Computed values

When a Si atom (bonded to 4 O at 1.53 to 1.69 Å; 1.5 Å from the defect's centre; 8.0 Å into the amorphous SiO2 from the interface) at an O dangling bond (backed by one Si) (charge -1; 7.5 Å into the amorphous SiO2 from the interface) in a stack of (001)Si/SiO<sub>2</sub> structure (model no. 4) is calculated with HSE06 ΔSCF (remark: atoms' shifts narrowly missed their lab check; one small model of the interface; the frozen core made Si's shifts 12% too large in test molecules), the ΔE<sub>B</sub>(Si 2p) relative to the same atom in the defect-free system is -2.84 eV.